We ran r2SCAN on Si2CGe (space group C2) and found that its ΔHf is 0.15 eV atom⁻¹.